Crystal	Space group	Theory	Result	measured
orthorhombic Sr2Si	No. 62	r2SCAN	density 3.37 g/cm³; energy above competing phases -35 meV/atom; cohesive energy 3.22 eV/atom	-
KNO3	No. 144	PBE	density 2.15 g/cm³; energy above competing phases 29 meV/atom; cohesive energy 4.09 eV/atom	KNO3 (Pnma): cohesive energy 3.7396 eV per atom (enthalpy of atomisation at 298.15 K); KNO3 (α, Pnma): density 2.11 g/cm³ (289 K)
Eu5O5Br3	No. 156	PBE	density 6.37 g/cm³; energy above competing phases 62 meV/atom; cohesive energy 4.92 eV/atom; states at Fermi level 2.52 per eV per atom	-
SrMgSe2	R-3m	r2SCAN	density 4.41 g/cm³; energy above competing phases 64 meV/atom; cohesive energy 4.00 eV/atom	-
Pt2HfAl intermetallic	No. 194	PBE	density 14.32 g/cm³; energy above competing phases -55 meV/atom; cohesive energy 6.36 eV/atom; states at Fermi level 0.50 per eV per atom	-
rubidium chromium fluoride (RbCrF3)	No. 152	r²SCAN+U	density 4.25 g/cm³	-
Lu4O5S	P2/m	PBE	density 8.93 g/cm³; energy above competing phases 79 meV/atom; cohesive energy 6.77 eV/atom	-
TlAgHgTeSe	Pnma	PBEsol	density 8.62 g/cm³	-
nickel zirconium telluride (Ni2ZrTe2)	No. 122	r2SCAN	density 7.22 g/cm³; cohesive energy 4.55 eV/atom	-
strontium iron oxide (Sr4FeO5)	No. 63	r²SCAN+rVV10	density 5.00 g/cm³; cohesive energy 5.40 eV/atom	-
calcium europium palladium nitride (CaEu3PdN2)	No. 160	r2SCAN	density 6.78 g/cm³; energy above competing phases 80 meV/atom; cohesive energy 4.04 eV/atom; states at Fermi level 1.14 per eV per atom	-
potassium manganese antimonide (KMnSb)	No. 129	r2SCAN	density 4.03 g/cm³; energy above competing phases -172 meV/atom; cohesive energy 2.77 eV/atom	-